FeV(BO3)2 (R-3), start: HSE06 / spin-polarised G0W0@HSE06 (with r²SCAN+U's spin-orbit coupling added) / SOC-corrected G₀W₀ bandgap (HSE06 starting point) 3.12 eV / energy separation between spin-up and spin-down conduction band minima from one-shot GW on HSE06 with spin-orbit interaction 1.94 eV / HSE06+G0W0+SOC energy of the lowest empty d level relative to the conduction band minimum 0.00 eV
Bi<sub>2</sub>NiTcO<sub>6</sub> (R3) / r²SCAN+rVV10 / maximum local magnetic moment 1.59 μ_B / spontaneous magnetization 0.09 T / min(E<sub>non</sub>-FM) − E<sub>FM</sub> -69 meV per magnetic atom
Li<sub>2</sub>Zn<sub>6</sub>MnFeO<sub>8</sub>(CO<sub>3</sub>)<sub>2</sub> (P1) / r²SCAN+U (remark: the magnetic order is undecided) / magnetic moment 0.04 μB per atom
Ba<sub>2</sub>CaMnSe<sub>4</sub> (Pnma) / DFT (r2SCAN) / mean atomic volume 30.8 Å³ per atom